Q: What does OFR2 give for Mo3Pt4Co (space group Cmm2, no. 35)?
A: The density of states within about 0.2 eV of the Fermi energy is 0.878 states/eV per atom.

Task: estimate the LDA (VWN) result for ScAuTe2 (space group R-3m, no. 166).
Answer: density of states within about 0.2 eV of the Fermi energy 0.194 states/eV per atom and mean carrier speed at the Fermi energy 3.930 10⁵ m/s

Q: What does r2SCAN give for Cd4SnSTe4 (space group R-3m, no. 166)?
A: The density of states within about 0.2 eV of the Fermi energy is 0.132 states/eV per atom.

Q: What does SOGGA give for AgCuZnGeTe4 (space group I-4) (+2% biaxial strain in the (001) plane, other dimensions held)?
A: The density of states within about 0.2 eV of the Fermi energy is 0.125 states/eV per atom, the E_strained − E_unstrained is 7.448 meV atom⁻¹ and the average in-plane stress (tensile positive) is 2.105 GPa.

Task: estimate the HISS result for Gd4PtHg2Ga (space group Pmmm, no. 47) (-2.25% strain applied along the [010] axis).
Answer: density of states within about 0.2 eV of the Fermi energy 0.525 states/eV per atom, spin polarisation near the Fermi level 27.63 %, maximum atom-resolved spin moment 7.173 Bohr magnetons, E_strained − E_unstrained 2.423 meV atom⁻¹ and uniaxial stress σ (positive in tension) -1.042 GPa

Task: estimate the HSE12 result for Sr2In (space group P-62m) (remark: doubtful).
Answer: density of states within about 0.2 eV of the Fermi energy 0.458 states/eV per atom

Q: What does MS2 give for RhCo3 (space group P-6m2) (remark: doubtful: the average over energy may be far from the value at the Fermi level itself, and can even change the other way)?
A: The density of states within about 0.2 eV of the Fermi energy is 0.942 states/eV per atom.

Q: What does HSE06 give for CaNi2AlIn (space group I-4m2, no. 119)?
A: The density of states within about 0.2 eV of the Fermi energy is 0.419 states/eV per atom.

Task: estimate the WC result for manganese monosilicide (space group P2_13, no. 198) (at the lattice parameters of WSi).
Answer: density of states within about 0.2 eV of the Fermi energy 0.462 states/eV per atom, spin polarisation near the Fermi level -38.11 % and maximum atom-resolved spin moment 2.198 Bohr magnetons
Experiment gives unstrained MnSi (B20, P213) an ordered moment of 0.4 μB (for Mn, approximate, low-temperature helical phase).

Task: estimate the LDA (VWN) result for LaPb (space group I4_1/amd, no. 141).
Answer: density of states within about 0.2 eV of the Fermi energy 0.721 states/eV per atom and mean carrier speed at the Fermi energy 5.179 10⁵ m/s

Q: What does AM05 give for RuCo4Al5 (space group P4/mmm, no. 123)?
A: The density of states within about 0.2 eV of the Fermi energy is 0.384 states/eV per atom.

Task: estimate the GFN1-xTB (tight binding) result for TiPt2S2Se4 (space group P3m1, no. 156) (remark: doubtful: it relaxed to a cell whose proportions differ from the given one's by over 8%).
Answer: density of states within about 0.2 eV of the Fermi energy 1.112 states/eV per atom

Task: estimate the WC result for SmSnO (space group P4/nmm, no. 129) (at the lattice parameters of LuSnO).
Answer: density of states within about 0.2 eV of the Fermi energy 2.308 states/eV per atom, spin polarisation near the Fermi level 85.37 % and maximum atom-resolved spin moment 5.170 Bohr magnetons

Task: estimate the vdW-DF-cx result for Sc5PSe4 (space group I4/m, no. 87) (-1.6% strain applied along the [100] axis).
Answer: density of states within about 0.2 eV of the Fermi energy 0.500 states/eV per atom

Task: estimate the PBEsol result for Pt2CoAl2 (space group I4/mmm, no. 139).
Answer: density of states within about 0.2 eV of the Fermi energy 0.868 states/eV per atom, spin polarisation near the Fermi level -68.91 % and maximum atom-resolved spin moment 1.614 Bohr magnetons

Q: What does MS2 give for PtPd2NiGe4 (space group Pm, no. 6) (uniaxial [001] strain of +4.5%, laterally clamped)?
A: The density of states within about 0.2 eV of the Fermi energy is 0.340 states/eV per atom.